Ga2MgSiAs4 (space group I-42m) | DFT-HSE06 | V/N: 23.2 Å³ per atom
copper zinc oxide (Cu2ZnO2) (space group P41212) | DFT-r2SCAN | total magnetic moment per atom: 0.00 μ_B/atom